When the S_{Cl} defect in TaAsCl (space group P-6m2) (site fraction 1/8) is calculated with PBE+D3(BJ), the density of states within about 0.4 eV of the Fermi level is 0.463 states/eV per atom.
We ran GGA-PBE on the F_{O} defect (site 7 of 8) in NbWTi2O8 (space group Pm) (12.5% F substitution) and found that its density of states within about 0.4 eV of the Fermi level is 0.522 states/eV per atom.
We ran r²SCAN on the P_{C} defect (next to 3 Hf and 3 Zr) in Hf2ZrC3 (space group P-3m1) (site fraction 1/12) and found that its density of states within about 0.4 eV of the Fermi level is 0.145 states/eV per atom.
When the Au_{Pt} defect (next to 4 Fe, 4 Ni and 4 Pt) in Fe2Pt3PdNi2 (space group Cmmm) (16.7% Au substitution) is calculated with AM05, the density of states within about 0.4 eV of the Fermi level is 1.021 states/eV per atom, the spin polarisation near the Fermi level is -55.00 %, the net spin moment of the cell is 18.44 μB and the largest spin moment on one atom is 3.172 μB.
When Ti2TaRuAl8 (space group Amm2) is calculated with GGA-PBE, the density of states within about 0.4 eV of the Fermi level is 0.516 states/eV per atom.
When Ti2TaNbSi8 (space group Cm) is calculated with DFT-LDA, the density of states within about 0.4 eV of the Fermi level is 0.398 states/eV per atom.
When Ta substituting for Mo in Mo3CP2 (space group R32) (16.7% Ta) is calculated with r²SCAN+SOC, the density of states within about 0.4 eV of the Fermi level is 0.361 states/eV per atom.
We ran r²SCAN on the C_{i}^{0} defect in TiNbRu4Al2 (space group R-3m) (32-atom supercell) (remark: doubtful) and found that its density of states within about 0.4 eV of the Fermi level is 0.237 states/eV per atom.
When Hf4C3N (space group R-3m) is calculated with GGA-PBEsol, the density of states within about 0.4 eV of the Fermi level is 0.142 states/eV per atom.
We ran GGA-PBE on Cu2Al3 (space group P-3m1) and found that its density of states within about 0.4 eV of the Fermi level is 0.288 states/eV per atom.
We ran optB88-vdW on ZrTi3Si8 (space group Amm2) and found that its density of states within about 0.4 eV of the Fermi level is 0.294 states/eV per atom.
When the B_{P} defect in MnCoP (space group Pnma) (25% B substitution) is calculated with PBE+D2, the density of states within about 0.4 eV of the Fermi level is 0.654 states/eV per atom, the spin polarisation near the Fermi level is -3.32 %, the net spin moment of the cell is 11.49 μB and the largest spin moment on one atom is 2.564 μB.
When the Ga_{Sn} defect (site 3 of 6) in Sn6C5Ge (space group P3m1) (16.7% Ga substitution) is calculated with optB88-vdW, the density of states within about 0.4 eV of the Fermi level is 0.105 states/eV per atom.
When the As_{Si} defect (site 4 of 4) in ZrTiSi4 (space group Amm2) (site fraction 1/20) is calculated with GGA-PBEsol, the density of states within about 0.4 eV of the Fermi level is 0.320 states/eV per atom.
When the Ag_{Y} defect in CsCl-type MgY (site fraction 1/16) is calculated with DFT-LDA, the density of states within about 0.4 eV of the Fermi level is 1.023 states/eV per atom.
We ran GGA-PBEsol on a neutral Nb vacancy (3-fold site) in Nb3AlC2 (space group P63/mmc) (48-atom cell) and found that its density of states within about 0.4 eV of the Fermi level is 0.305 states/eV per atom.